Simulation summary

Within DFT-PBE, a (101) slab of BaCu$_2$As$_2$ (I4/mmm, #139) (thickness t = 11.8 Å) is found to have a near-Fermi-level density of states (DOS, window half-width ≈ 0.2 eV) of 0.444 states/eV per atom.
An isolated sheet of CdI2-type ferrous bromide (5 ML) was studied in DFT (LDA), where its near-Fermi-level density of states (DOS, window half-width ≈ 0.2 eV) equals 0.872 states/eV per atom, its degree of spin polarisation around E$_F$ equals -99.98 % and its maximum local spin moment equals 3.411 μ_B.
A thin (110)-oriented layer of RuIrSi$_2$ (about 15 Å thick, with palladium in place of the outermost ruthenium) was studied in rev-vdW-DF2, where its near-Fermi-level density of states (DOS, window half-width ≈ 0.2 eV) equals 0.554 states/eV per atom.
Within DFT (LDA), CuPt-ordered Ga2AsSb (R3m) (remark: doubtful) is found to have a near-Fermi-level density of states (DOS, window half-width ≈ 0.2 eV) of 0.032 states/eV per atom.
A (001) slab of MoPt$_2$ (Immm, #71) (thickness t = 16.5 Å) was studied in optB88-vdW, where its near-Fermi-level density of states (DOS, window half-width ≈ 0.2 eV) equals 0.756 states/eV per atom.
Within WC, the (101) surface of phi-AgIn2 (I4/mcm) (8.9 Å film) (remark: doubtful) is found to have a near-Fermi-level density of states (DOS, window half-width ≈ 0.2 eV) of 0.348 states/eV per atom.
A (001) slab of pyrite-type palladium diarsenide (thickness t = 12.2 Å) was studied in DFT-r2SCAN, where its near-Fermi-level density of states (DOS, window half-width ≈ 0.2 eV) equals 0.254 states/eV per atom.
A (110) slab of fluorite-type cobalt disilicide (Fm$\bar{3}$m, #225) (thickness t = 7.5 Å) was studied in DFT-PBE, where its near-Fermi-level density of states (DOS, window half-width ≈ 0.2 eV) equals 0.642 states/eV per atom.
A (110) slab of beta-cobalt monoaluminide (thickness t = 4.0 Å) was studied in DFT-PBE, where its near-Fermi-level density of states (DOS, window half-width ≈ 0.2 eV) equals 1.347 states/eV per atom.
Within DFT-PBE, the (0001) surface of ScZn3 (P63/mmc) (4.3 Å film) is found to have a near-Fermi-level density of states (DOS, window half-width ≈ 0.2 eV) of 1.074 states/eV per atom.
A (11$\bar{2}$0) slab of ordered Ta$_{0.5}$Nb$_{1.5}$Mo (P$\bar{3}$m1, #164) (thickness t = 9.1 Å) was studied in DFT (LDA) (remark: doubtful), where its near-Fermi-level density of states (DOS, window half-width ≈ 0.2 eV) equals 0.988 states/eV per atom.
A (001) slab of β-elemental mercury (I4/mmm, #139) (thickness t = 13.3 Å) was studied in DFT-PBEsol, where its near-Fermi-level density of states (DOS, window half-width ≈ 0.2 eV) equals 0.244 states/eV per atom.
Within DFT-PBEsol, a (001) slab of Ni$_3$Sn$_2$Sb$_2$ (C2/m, #12) (thickness t = 5.1 Å) is found to have a near-Fermi-level density of states (DOS, window half-width ≈ 0.2 eV) of 0.570 states/eV per atom.
Within DFT (LDA), the (001) surface of CoNi2Si6 (Immm) (11.3 Å film) is found to have a near-Fermi-level density of states (DOS, window half-width ≈ 0.2 eV) of 0.218 states/eV per atom.
Within DFT (LDA), an isolated sheet of NbW$_2$S$_5$Se (Cm, #8) (2 ML) is found to have a near-Fermi-level density of states (DOS, window half-width ≈ 0.2 eV) of 0.406 states/eV per atom.
Within DFT-PBEsol, a (001) film of HfC (about 12 Å thick) is found to have a near-Fermi-level density of states (DOS, window half-width ≈ 0.2 eV) of 0.147 states/eV per atom.
Within DFT-PBE, a (110) slab of zinc-blende tantalum monocarbide (thickness t = 15.3 Å) is found to have a near-Fermi-level density of states (DOS, window half-width ≈ 0.2 eV) of 0.355 states/eV per atom.
Within DFT-PBE, a (001) slab of Rh (metallic rhodium) (thickness t = 23.0 Å) is found to have a near-Fermi-level density of states (DOS, window half-width ≈ 0.2 eV) of 1.465 states/eV per atom.
Within DFT-PBEsol, a (0001) slab of Mn$_3$Pt (P6$_3$/mmc, #194) (thickness t = 8.0 Å) (remark: doubtful) is found to have a near-Fermi-level density of states (DOS, window half-width ≈ 0.2 eV) of 0.764 states/eV per atom.
Within DFT (LDA), MgCuO2(001) (I4_1/amd) (9.1 Å film) is found to have a near-Fermi-level density of states (DOS, window half-width ≈ 0.2 eV) of 0.396 states/eV per atom.
A (010) slab of IrPd$_3$ (P2$_1$/m, #11) (thickness t = 3.9 Å) was studied in DFT (LDA), where its near-Fermi-level density of states (DOS, window half-width ≈ 0.2 eV) equals 1.549 states/eV per atom.
FeCoPtNi (P4mm, #99) was studied in DFT-r2SCAN, where its near-Fermi-level density of states (DOS, window half-width ≈ 0.2 eV) equals 0.693 states/eV per atom, its Fermi-surface average of v$_F$ equals 3.903 10⁵ m/s, its degree of spin polarisation around E$_F$ equals -58.82 % and its maximum local spin moment equals 2.953 μ_B.
A (10$\bar{1}$0) slab of Ru (ruthenium metal) (thickness t = 9.3 Å) was studied in PW91, where its near-Fermi-level density of states (DOS, window half-width ≈ 0.2 eV) equals 1.240 states/eV per atom.
Within WC, the (110) surface of Hf2Au (I4/mmm) (11.3 Å film) is found to have a near-Fermi-level density of states (DOS, window half-width ≈ 0.2 eV) of 1.100 states/eV per atom.
Within DFT-PBEsol, rock-salt lutetium monosulfide (Fm$\bar{3}$m, #225) is found to have a near-Fermi-level density of states (DOS, window half-width ≈ 0.2 eV) of 0.404 states/eV per atom and a Fermi-surface average of v$_F$ of 9.553 10⁵ m/s.
Within DFT-PBE, the (010) surface of WMo (Imma) (6.7 Å film) (remark: doubtful) is found to have a near-Fermi-level density of states (DOS, window half-width ≈ 0.2 eV) of 0.908 states/eV per atom.
Within DFT-PBE, a (11$\bar{2}$0) slab of CoAg (P$\bar{6}$m2, #187) (thickness t = 8.0 Å) is found to have a near-Fermi-level density of states (DOS, window half-width ≈ 0.2 eV) of 1.029 states/eV per atom, a degree of spin polarisation around E$_F$ of -66.60 % and a maximum local spin moment of 1.810 μ_B.
Within DFT-PBE, a (110) slab of B2 HfCo (thickness t = 6.7 Å) is found to have a near-Fermi-level density of states (DOS, window half-width ≈ 0.2 eV) of 0.698 states/eV per atom and a degree of spin polarisation around E$_F$ of -4.02 %.
Within DFT-PBE, a (11$\bar{2}$0) slab of HfMg (P$\bar{6}$m2, #187) (thickness t = 9.1 Å) is found to have a near-Fermi-level density of states (DOS, window half-width ≈ 0.2 eV) of 0.815 states/eV per atom.
Within r2SCAN+SOC, a (110) slab of ordered W$_{0.5}$Mo$_{0.5}$Si$_2$ (Imma, #74) (thickness t = 3.9 Å) (remark: doubtful) is found to have a near-Fermi-level density of states (DOS, window half-width ≈ 0.2 eV) of 0.327 states/eV per atom.
Within DFT-PBEsol, a (100) slab of NbMo$_2$ (Fmmm, #69) (thickness t = 4.8 Å) is found to have a near-Fermi-level density of states (DOS, window half-width ≈ 0.2 eV) of 1.470 states/eV per atom.
Within vdW-DF, a (010) slab of PtPdSi$_2$ (Pmc2$_1$, #26) (thickness t = 12.2 Å) is found to have a near-Fermi-level density of states (DOS, window half-width ≈ 0.2 eV) of 0.465 states/eV per atom.